Calculated properties

Task: estimate the HSE06 on r2SCAN geometries result for an O atom (neighbours Ga at 1.82 Å (which has 4 O), In at 2.10 Å (4 O), In at 2.12 Å (5 O); 3.36 Å from the defect) at an O vacancy holding one H (charge 0; as H on metal; the missing O was bonded to 1 In and 2 Zn; nearest metals Zn at 1.8 Å, In at 1.9 Å, Zn at 2.1 Å, Zn at 2.5 Å and Zn at 3.2 Å) in low-density amorphous InGaZnO$_{4}$ (5.24 g/cm³) (remark: a learned potential made the glass; this form is never the stable one in HSE06).
Answer: net s spin on the atom (in its PAW sphere) 0.007 electrons and net p spin on the atom (in its PAW sphere) 0.056 electrons

Task: estimate the r²SCAN result for an H atom (neighbours Ga at 1.61 Å (which has 3 O), Ga at 2.00 Å (5 O); nearest O at 2.53 and 2.54 Å) at an O vacancy holding one H (charge 0; as H on metal; the missing O was bonded to 3 Ga; nearest metals Ga at 1.8 Å, In at 2.0 Å, Ga at 2.7 Å, Ga at 3.3 Å and Ga at 3.4 Å) in amorphous indium gallium oxide with an atomic In:Ga ratio of 1:1 (remark: a learned potential made the glass; this form is never the stable one in HSE06).
Answer: net s spin on the atom (in its PAW sphere) 0.010 electrons

Task: estimate the HSE06 on r2SCAN geometries result for an O atom (neighbours Ga at 1.80 Å (which has 3 O), In at 2.15 Å (5 O), In at 2.25 Å (6 O); 2.72 Å from the defect) at an O vacancy holding one H (charge 0; as H on metal; the missing O was bonded to 1 In, 1 Ga and 1 Zn; nearest metals In at 2.0 Å, Zn at 2.1 Å, Ga at 2.5 Å, Ga at 3.2 Å and Zn at 3.5 Å) in amorphous phase of In-Ga-Zn-O with 1:2:1 cation stoichiometry (remark: a learned potential made the glass; this form is never the stable one in HSE06).
Answer: net s spin on the atom (in its PAW sphere) 0.006 electrons and net p spin on the atom (in its PAW sphere) 0.074 electrons

Task: estimate the HSE06 on r2SCAN geometries result for a Zn atom (neighbours O at 1.89, 2.06 and 2.07 Å; nearest metal Zn at 2.64 Å; 1.95 Å from the defect) with the most spin in its sphere at an O vacancy (charge +1; the missing O was bonded to 4 Zn; nearest metals Zn at 1.9 Å, Zn at 2.0 Å, Zn at 2.8 Å, Zn at 2.9 Å and Zn at 3.2 Å) in amorphous phase of In-Ga-Zn-O with 1:3:6 cation stoichiometry (remark: a learned potential made the glass; this form is never the stable one in HSE06).
Answer: net s spin on the atom (in its PAW sphere) 0.091 electrons, net p spin on the atom (in its PAW sphere) 0.063 electrons and net d spin on the atom (in its PAW sphere) 0.003 electrons

Task: estimate the LAK on r2SCAN geometries result for an O atom (neighbours Ga at 1.86 Å (which has 4 O), In at 2.13 Å (6 O), In at 2.18 Å (5 O); 3.17 Å from the defect) at an O vacancy (charge +1; the missing O was bonded to 1 In, 2 Ga and 1 Zn; nearest metals Ga at 1.8 Å, Ga at 2.3 Å, In at 2.3 Å, Zn at 2.8 Å and Ga at 3.4 Å) in amorphous phase of In-Ga-Zn-O with 2:3:1 cation stoichiometry (remark: a learned potential made the glass; this form is never the stable one in HSE06).
Answer: net s spin on the atom (in its PAW sphere) 0.003 electrons and net p spin on the atom (in its PAW sphere) 0.050 electrons

Task: estimate the r²SCAN result for an In atom (neighbours O at 2.02, 2.05, 2.12 and 2.15 Å; nearest metal Zn at 3.14 Å; 3.97 Å from the defect) at an O vacancy holding one H (charge 0; as H on metal; the missing O was bonded to 2 Ga and 1 Zn; nearest metals Ga at 1.9 Å, Zn at 2.5 Å, Ga at 2.7 Å, Zn at 3.1 Å and Zn at 3.2 Å) in amorphous In-Ga-Zn oxide (In:Ga:Zn = 1:1:2) (remark: a learned potential made the glass; this form is never the stable one in HSE06).
Answer: net s spin on the atom (in its PAW sphere) 0.002 electrons, net p spin on the atom (in its PAW sphere) 0.001 electrons and net d spin on the atom (in its PAW sphere) 0.000 electrons

Q: What does HSE06 on r2SCAN geometries give for an In atom (neighbours O at 2.04, 2.08, 2.08 and 2.14 Å; H at 2.17 Å; nearest metal Ga at 3.10 Å; 2.17 Å from the defect) at interstitial H (charge 0; as H on metal; nearest metals Zn at 1.6 Å, In at 2.2 Å, Ga at 2.5 Å, Ga at 3.1 Å and Ga at 3.2 Å) in amorphous phase of In-Ga-Zn-O with 1:3:2 cation stoichiometry (remark: a learned potential made the glass; the structure isn't a minimum in HSE06; this form is never the stable one in HSE06)?
A: The net s spin on the atom (in its PAW sphere) is -0.003 electrons, the net p spin on the atom (in its PAW sphere) is -0.003 electrons and the net d spin on the atom (in its PAW sphere) is 0.002 electrons.

Task: estimate the HSE06 on r2SCAN geometries result for an In atom (neighbours O at 2.12, 2.13, 2.21, 2.25, 2.25 and 2.35 Å; nearest metal Zn at 2.87 Å; 4.93 Å from the defect) at an O vacancy (charge +1; the missing O was bonded to 1 In, 1 Ga and 1 Zn; nearest metals Ga at 1.8 Å, In at 2.3 Å, Zn at 2.6 Å, Ga at 3.4 Å and Zn at 3.5 Å) in amorphous phase of In-Ga-Zn-O with 2:1:1 cation stoichiometry (remark: a learned potential made the glass; it may ionize in a larger cell; this form is never the stable one in HSE06).
Answer: net s spin on the atom (in its PAW sphere) 0.004 electrons, net p spin on the atom (in its PAW sphere) 0.002 electrons and net d spin on the atom (in its PAW sphere) 0.001 electrons

Q: What does r²SCAN give for a Ga atom (neighbours O at 1.82, 1.84, 1.88 and 1.88 Å; nearest metal Ga at 3.11 Å; 4.18 Å from the defect) at an O vacancy (charge +1; the missing O was bonded to 3 Ga; nearest metals Ga at 1.7 Å, Ga at 2.5 Å, Ga at 2.6 Å, Ga at 3.6 Å and Ga at 3.6 Å) in amorphous-phase Ga$_{2}$O$_{3}$ (remark: a learned potential made the glass; this form is never the stable one in HSE06)?
A: The net s spin on the atom (in its PAW sphere) is 0.004 electrons, the net p spin on the atom (in its PAW sphere) is 0.003 electrons and the net d spin on the atom (in its PAW sphere) is 0.001 electrons.

Q: What does HSE06 on r2SCAN geometries give for an O atom (neighbours Ga at 1.82 Å (which has 4 O), Ga at 1.98 Å (5 O), In at 2.11 Å (5 O); 2.43 Å from the defect) at an O vacancy (charge +1; the missing O was bonded to 1 In and 2 Ga; nearest metals Ga at 1.8 Å, Ga at 2.0 Å, In at 2.3 Å, In at 3.3 Å and Ga at 3.5 Å) in amorphous indium gallium oxide with an atomic In:Ga ratio of 1:2 (remark: a learned potential made the glass; it may ionize in a larger cell; this form is never the stable one in HSE06)?
A: The net s spin on the atom (in its PAW sphere) is 0.009 electrons and the net p spin on the atom (in its PAW sphere) is 0.037 electrons.